formula & space group & case & method & remark & result \\
\hline
gas-phase ligand-exchange reaction Al(CH$_3$)$_2$Cl + SiF$_4$ → Al(CH$_3$)ClF + SiF$_3$CH$_3$ & - & - & ωB97M-V//ωB97X-D3(BJ) & not checked against measurements & reaction enthalpy at 298 K -57.3 kJ/mol; Gibbs energy of reaction at 100 °C and 1 bar -61.7 kJ/mol; Gibbs energy of reaction at 200 °C and 1 bar -63.3 kJ/mol; Gibbs energy of reaction at 300 °C and 1 bar -64.8 kJ/mol; Gibbs energy of reaction at 400 °C and 1 bar -66.4 kJ/mol \\
ruthenia (RuO$_2$) & #136 & sulfur interstitial migration, fastest diffusion direction, nearly isotropic, p(H$_2$S) = p(H$_2$) = 1 bar, assuming a dilute solution and no compound formation & r2SCAN+rVV10 + harmonic transition-state theory on rescaled r2SCAN geometries and vibrations & not checked against measurements; run without spin, though r2SCAN would give the crystal moments; a lower path may have been missed & log10 of the permeability in atoms/(m s) (100 °C) -50.4; log10 of the permeability in atoms/(m s) (400 °C) -19.3; log10 of the permeability in atoms/(m s) (800 °C) -4.8 \\
amorphous Hf2Si2O5N2 & - & reaction Si-O + H2 → Si-H + H-O of one molecule with one Si-O bond, lowest found in a search over such bonds & rev-vdW-DF2 on r2SCAN+rVV10 geometries & barely checked against measurements; a learned potential made the glass; probably about 0.2 eV too low, to judge by coupled cluster on molecules; the search is unsure in glasses with a metal; the attacked bond doesn't fully break; a higher saddle may lie on the way & transition-state energy (relative to the free gas and the empty glass) 1.17 eV \\
the reaction AlI* → Al* + I* on Al/Cu-terminated η2-CuAl(001) (axes b < c < a) & - & - & optB88-vdW//rev-vdW-DF2 & this method puts whole depositions too far uphill & reaction energy (each species adsorbed separately) -0.18 eV \\
a-As$_2$Se$_3$ & - & reaction As-Se + H2 → As-H + H-Se of one molecule with one As-Se bond, at one 2.46 Å bond picked as typical, with the attacked As bonded to 3 Se, and the leaving Se to 1 Se and 1 As at an angle of 108° to the bond & r2SCAN on r2SCAN+rVV10 geometries & not checked against measurements; a learned potential made the glass & energy of the molecule beside the bond before it reacts (relative to the free gas and the empty glass) 0.63 eV \\
α-quartz SiO$_2$(10$\bar{1}$0) with 7.6 vicinal silanols per nm² & - & etch step (*O)2SiF2 + HF(g) + NH3(g) → (*O)SiF3 + *OH + NH3(g) (HF breaking the Si-O back bond, with NH3 as the proton's relay; once the site has reacted with 1 HF), cell area 1.31 nm² & RPBE//r2SCAN+rVV10 & not checked against measurements & reaction energy (from the separated reactants to the separated products) 0.16 eV; reaction energy (from the separated reactants to the separated products, at the best site found) -0.34 eV; reaction energy (from the separated reactants to the adsorbed products, before desorption) 0.04 eV \\
gaseous ZnCl2(CO) & - & name: carbonyldichlorozinc & binary-encounter-Bethe (BEB) theory on G0W0 levels//ωB97X-D3(BJ) & not checked against measurements & total electron-impact ionization cross section at 12 eV 0.129 Å²; total electron-impact ionization cross section at 15 eV 1.58 Å²; total electron-impact ionization cross section at 20 eV 4.06 Å²; total electron-impact ionization cross section at 30 eV 7.91 Å²; total electron-impact ionization cross section at 50 eV 11.3 Å²; total electron-impact ionization cross section at 70 eV 12.1 Å² \\
periodic bulk crystal of BaF$_2$ & Fm-3m & etch reaction BaF2(s) + 2 PMe3(g) → BaF2(PMe3)2(g) & rev-vdW-DF2//r2SCAN+rVV10 & only r2SCAN+rVV10 has a lab check's verdict & overall reaction energy per atom removed 2.62 eV \\
elemental silicon (Si) & - & carbon-sodium pair (C$_{Si}$–Na$_{i}$), net spin moment: 0 μB for charge +1, 1 μB for charge 0 & DFT-r2SCAN & a lower electronic state was found; one charge is never the lowest (negative U); the pair isn't bound at some charges; such values missed their lab check & relaxation energy (charge +1, from the geometry of charge 0) 0.90 eV \\
post-abstraction complex for VCl$_4$ + CH$_3$ → VCl$_3$ + CH$_3$Cl (gas phase) & - & in the S = 1 spin state & r2SCAN-D4//ωB97X-D3(BJ) & not checked against measurements & enthalpy at 298 K relative to the separated reactants -93.2 kJ/mol \\
Si vacancy with added 2 H near the interface of nitrided SiO2 on 4H-SiC(11-20) & - & interface 1, depth 2.2 Å on the 4H-SiC side & DFT-HSE06 & one site in one model; a metastable level; the defect moves or rebonds away from this site; includes a wider rearrangement of the stack; this method missed its lab check & transition level above valence band of 4H-SiC (+2/+1) 0.93 eV \\
tantalum heminitride (Ta$_2$N) & #162 & sulfur trapped by the nitrogen vacancy, lowest-energy N site, S coordinated by 6 Ta, vacancy formation energy included, S referenced to S$_2$ gas and N to the pure element & PBEsol on rescaled r2SCAN geometries & not checked against measurements & solution energy (without zero-point energy) 2.65 eV; solution energy (with zero-point energy from r2SCAN) 2.71 eV \\
palladium monosilicide (PdSi) & #62 & isolated [001] nanowire with a diameter of 0.61 nm, made, 12 atoms per unit cell, composition Pd$_6$Si$_6$ & RPBE on rescaled r2SCAN geometries & this method missed its lab check on elements' work functions & work function 4.68 eV \\
amorphous indium-gallium oxide (1:5 In:Ga) & - & O atom (bonded to 3 Ga; 2.67 Å from the defect) at an O vacancy holding two H (charge 0; as two H on metals; the missing O was bonded to 3 Ga; nearest metals Ga at 1.9 Å, Ga at 2.0 Å, Ga at 2.1 Å, Ga at 3.7 Å and Ga at 3.9 Å) & LAK on r2SCAN geometries & such values missed their lab check; a learned potential made the glass & quadrupole coupling C_Q of ¹⁷O 5.13 MHz \\
Ir & Fm-3m & cleavage through a sheet of Os on Ir sites in the (111) plane, 3.91 Os per nm² or 1 per 4 primitive cells of the plane, neutral cell, cut between atomic planes 2.22 Å apart, with Os in the crystal before cleaving & DFT-r2SCAN & - & Bader charge of Os 0.32 e; shortest Os-Ir distance 2.706 Å; expansion normal to the sheet 0.03 Å \\
•In≡P2O dangling bond with an added Cl, near the Al$_2$O$_3$/InP(001) interface with In termination & - & 0.4 Å beneath interface 1 in InP, upper cation-terminated (001) InP–Al$_2$O$_3$ interface & DFT-HSE06 & one site in one model; includes a wider rearrangement of the stack; the site was built around H, so may be tight; a lower structure may be missing; the passivant also bonds to other atoms; not checked against measurements & passivation reaction energy (negative if exothermic) exchanging atoms with Cl2 molecules (Fermi level at mid-gap of InP) -1.95 eV; passivation reaction energy (negative if exothermic) from HCl, releasing 1/2 H2 (Fermi level at mid-gap of InP) -0.97 eV \\
C_i in a supercell of m-HfO$_2$(010) between TiN(001) electrode slabs with an added 3.7 O per nm² & - & in the outermost atomic layer of the electrode at interface 1, areal density 9.4×10¹³ cm⁻² & DFT-r2SCAN & one site in one model; another form of the defect shifts it differently; only its sign was checked against measurements & shift of the electron barrier (positive if the effective work function rises) 0.04 eV \\
diamond-cubic Ge & Fd-3m & Co on Ge's site, at the measured lattice, charge -2, spin 3/2, about Td symmetry, nucleus: Ge with 1 Co at 2.35 Å and 3 Ge at 2.45 Å, 2.35 Å from the atom with the most spin, mean of 4 alike & DFT-HSE06 & the isotropic part lacks core polarization & principal ⁷³Ge hyperfine value (smallest in size) -8.58 MHz; principal ⁷³Ge hyperfine value (middle in size) -8.98 MHz; principal ⁷³Ge hyperfine value (largest in size) -8.98 MHz \\
hexagonal La2O3 & P-3m1 & Y on La's site next to Y on La's site, charge +1, spin 1/2, about Cs symmetry, nucleus: La with 7 O at 2.37 to 2.71 Å, 4.34 Å from the atom with the most spin & PBEsol on HSE06 geometries & the isotropic part lacks core polarization & isotropic ¹³⁹La hyperfine coupling a 5.17 MHz; axial ¹³⁹La hyperfine coupling b (A∥ = a + 2b) 7.89 MHz \\
polar o-HfO$_2$ with 6.25% of the cations replaced by Sc and 1.56% of the O sites left vacant as compensation & - & (001) film biaxially strained by +1%, one Hf$_{30}$Sc$_2$O$_{63}$ SQS, P reversal in 32 f.u., lowest path found, path unconstrained & r2SCAN+rVV10 & - & volume per cation site (at the transition state) 33.66 Å³; calculated band gap (at the transition state) 4.17 eV \\
rock-salt lead monoselenide & - & lanthanum-for-lead substitution (La$_{Pb}$) & r2SCAN+rVV10 with HSE06 band edges + a hydrogenic model with r2SCAN's band mass & spin-orbit coupling matters here, and is left out; less sure for a partly filled d or f shell; this method missed its lab check & transition level above valence band (+1/0) 0.72 eV; transition level below conduction band (+1/0) 0.00 eV \\
h-boron nitride & #194 & aluminum-boron pair (Al$_{B}$–B$_{N}$), at the measured lattice, charge 0, atom: B with 2 B at 1.56 Å and 1 Al at 2.09 Å, part of the defect & HSE06 ΔSCF on r2SCAN geometries & such values missed their lab check, which had only other elements & core-level B 1s binding-energy shift (relative to the perfect crystal) -2.74 eV \\
the gas-phase protolysis WCl3F2 + HF → WCl2F3 + HCl & - & - & r2SCAN-D4//ωB97X-D3(BJ) & the same calculation in ωB97M-V missed its lab check on transition metals' reaction enthalpies; strong spin-orbit coupling is left out & reaction enthalpy at 298 K -8.8 kJ/mol \\
tantalum disilicide (TaSi$_2$) & #180 & iron interstitial migration & DFT-r2SCAN & - & Bader charge of Fe (in the lowest state) -1.67 e; magnetic moment of Fe (in the lowest state) 0.9 μB; relaxation volume (in the lowest state) 13.7 Å³; shortest Fe-Si distance (in the lowest state) 2.11 Å; shortest Fe-Ta distance (in the lowest state) 2.67 Å \\
atomic phosphorus on Rh(100) & - & phosphorus in the energetically favored site, area density 1.7 nm⁻² & rev-vdW-DF2 & - & height of P above the clean surface's top atoms 1.28 Å; distance from P to the nearest Rh 2.30 Å; Bader charge of P 0.11 e \\
a-InGaZnO$_4$ & - & reaction Zn-O + CH3OH → Zn-OCH3 + H-O of one molecule with one Zn-O bond, at one 1.97 Å bond picked for a low transition state, with the attacked Zn bonded to 4 O, and the leaving O to 2 Zn and 2 In at angles of 84°, 113° and 166° to the bond, with the molecule beside it, before it reacts & r2SCAN+rVV10 & a learned potential made the glass; other bonds change too & Bader charge of the attacked Zn 1.30 e; Bader charge of the leaving O -1.30 e; Bader charge of the molecule's O -1.26 e; Bader charge of the transferred H 0.65 e \\
amorphous In-Ga oxide (In:Ga = 2:1) & - & Ga atom (bonded to 5 O at 1.87 to 2.02 Å), defect-free, quenched sample 8 & r2SCAN with semicore states & such values missed their lab check; a learned potential made the glass & quadrupole coupling C_Q of ⁷¹Ga -11.1 MHz \\
non-crystalline In–Ga–Zn oxide with [In]:[Ga]:[Zn] = 2:3:1 & - & O atom (bonded to 2 Ga and 1 Zn; 2.56 Å from the defect) at interstitial H (charge -1; as a hydroxyl; nearest metals Ga at 2.3 Å, Zn at 2.5 Å, Zn at 2.8 Å, Ga at 2.9 Å and In at 2.9 Å) & DFT-r2SCAN & such values missed their lab check; a learned potential made the glass; it may ionize in a larger cell; metals trap two of the electrons, and in HSE06 such forms are almost never as stable as charge +1 & quadrupole coupling C_Q of ¹⁷O 4.72 MHz; field-gradient asymmetry η 0.22 \\
zinc monoxide (ZnO) & - & magnesium-lithium pair (Mg$_{Zn}$–Li$_{i}$), charge +1, Cs symmetry, local vibrational mode: the 3rd highest of 5, in a phonon gap & DFT-r2SCAN & its lab check passed, but had no case like this & harmonic wavenumber 313 cm-1; harmonic wavenumber (²⁶Mg in place of ²⁴Mg at the defect's Mg) 308 cm-1 \\
bare rutile TiO$_2$(110) & - & ordered monolayer of the sulfonic acid C10H5F17O3S (R-SO3H → RSO3* + H*, R = 1H,1H,2H,2H-perfluorodecyl, H* on a surface anion) & BEEF-vdW on rev-vdW-DF2 geometries & not checked against measurements; sensitive to the slab's thickness; a small difference, which magnifies errors & reaction energy per added molecule (on going from 2.09 to 2.61 per nm², negative if favourable) -2.3 eV; reaction energy per added molecule (on going from 2.61 to 3.49 per nm², negative if favourable) -1.1 eV \\
initially clean monoclinic HfO$_2$($\bar{1}$11) with 6.9 O per nm² each replaced by 2 Br & - & reaction O(surface) + 2 HBr(g) → 2 Br(surface) + H2O(g), 1.31 nm² supercell & RPBE//r2SCAN+rVV10 & not checked against measurements; a rebuilt layer, which a real surface needn't reach & mean reaction energy (from zero up to this coverage) -0.03 eV; mean reaction energy (from 5.3 per nm² up to this coverage) 0.60 eV \\
Mg/Ti co-substituted GaN in the layered hexagonal phase, kept flat, with cation-site fractions of 8.33% and 8.33%, respectively & - & pinned to the wurtzite polymorph's (0001) surface mesh, biaxial in-plane strain of -2%, cation disorder from a single Ga$_{40}$Mg$_4$Ti$_4$N$_{48}$ SQS & DFT-r2SCAN & not checked against measurements & energy relative to the wurtzite film 562.8 meV per formula unit \\